Simulation summary

When GaBO2Te in Cc is calculated with DFT-PBEsol, the hole mass (harmonic mean over directions) is 0.406 m_e.

We ran DFT-PBEsol on Fe7Ru in Im-3m and found that its net magnetic moment is 2.10 μB/atom.

When a sheet of TiSnS4 (+4.8% biaxial strain in its plane) is calculated with DFT-PBE, the electron affinity is 6.34 eV.

We ran DFT-r2SCAN on wurtzite SnC in P63mc (started as wurtzite) and found that its density is 6.761 g/cm³, its mean distance to the nearest neighbour is 2.182 Å, its lattice constant a is 3.564 Å, its lattice constant c is 5.836 Å and its shortest distance from Sn to another atom is 2.182 Å.

We ran DFT (LDA) on Ni2AgCuIn2 in Amm2 (remark: doubtful: it includes the strain energy of another functional's geometry) and found that its formation energy is 0.00 eV/atom.

When Ga4AlP5 in I-4 (constrained to the Ga4AlAs5 lattice) is calculated with DFT-PBEsol, the hole mass (harmonic mean over directions) is 0.175 m_e.

We ran DFT-PBEsol on elpasolite Cs2LiLuCl6 (under an applied pressure of 1.5 GPa) and found that its calculated band gap is 5.11 eV.

We ran PW91 on galena (PbS) in Fm-3m (uniaxially strained by +2.4% along [001]) and found that its hole mass (harmonic mean over directions) is 0.146 m_e. In the lab, unstrained PbS (halite, Fm-3m) shows a hole mass of 0.1 m_e (density-of-states).

When TiNbAl6 in P4/mmm is calculated with PET-OMat-S (machine-learned potential), the volume is 15.9 Å³/atom.

When Cd2ZnS2Se in Imm2 (biaxially strained by -2.4% in the (010) plane, cell otherwise fixed) is calculated with PET-OMAD-S (machine-learned potential), the energy relative to the unstrained cell is 12.53 meV/atom and the mean in-plane stress, positive in tension is -3.671 GPa.

When Ba2LaCu3O6 in P4/mmm is calculated with DFT-PBE (remark: doubtful), the density of states within about 0.4 eV of the Fermi level is 0.274 states/eV per atom.

When Ti2Zr3Al in R32 is calculated with PET-OMat-S (machine-learned potential), the shear modulus (Hill average) is 37.67 GPa, the Young's modulus (Hill average) is 99.35 GPa, the elastic constant C11 is 131.6 GPa, the elastic constant C12 is 64.18 GPa, the elastic constant C13 is 65.71 GPa and the elastic constant C33 is 175.1 GPa.